Simulation summary

[rev-vdW-DF2] a 6-atom Nb cluster on bare monoclinic HfO2(-111), lowest form found, unreacted with the surface (remark: the same calculation in r2SCAN+rVV10 missed its lab check; rests on an intact structure that is metastable against reacting with the surface): per-atom dissociation energy of the supported cluster into isolated adatoms = 2.60 eV, energy required to detach a single atom from the cluster onto the bare surface as an isolated adatom = 3.13 eV
[PBEsol] bare Si0.25Ge0.75(001)-2×1, band of the Si-Si stretch of SiH3 bonded to Si (mixed with the motion of the slab's own bonds; one mode per cell) at the reacting site after the step Si2H6(g) → Si2H5* + H* (at the two atoms of one dimer (bare Si and bare Si)), cell covering 2.5 square nanometres (remark: not checked against measurements; the product may have lower forms; rough, from few k-points): IR intensity per cell summed over both in-plane directions = 18 km/mol